Computed values

formula  case  functional  remark  areal density of contacts from the film's O to the electrode's Ta [per nm²]  shortest length of contacts from the film's O to the electrode's Ta [Å]  mean length of contacts from the film's O to the electrode's Ta [Å]  areal density of contacts from the film's Zr to the electrode's Ta [per nm²]  shortest length of contacts from the film's Zr to the electrode's Ta [Å]  mean length of contacts from the film's Zr to the electrode's Ta [Å]
a shorted capacitor of polar (Pca21) Hf0.5Zr0.5O2 (001) between Ta-ended TaN(111) electrodes  8 cation planes thick, ordered alloy, rock-salt TaN strained to fit the film, abrupt single-domain model, polarization counted from cubic fluorite, with 1/2 F added for each outermost cation at its top interface, polarized away from the top interface, at the interface that the polarization points toward  r2SCAN+rVV10  not checked against measurements; an electrode reconstructed  10.1  2.00  2.13  15.1  2.91  3.32